compound & system & functional & WBI(In–N_leaving) & IAO charge on the central In atom [e] & leaving N atom charge (IAO) [e] & Wiberg index of the In–F bond just formed \\
\hline
intermediate for In-N bond breaking in aqueous HF etching of InN (cluster model InCl$_2$(H$_2$O)-NHIn(OH)$_2$(H$_2$O)) & 3 further explicit waters, etchant at 1 mol/L, a path on which the metal first binds the new group; at this point: with the bond whole and a new group other than water on the metal & ωB97M-V/SMD//B3LYP-D4 & 0.41 & 1.32 & -1.00 & 0.34 \\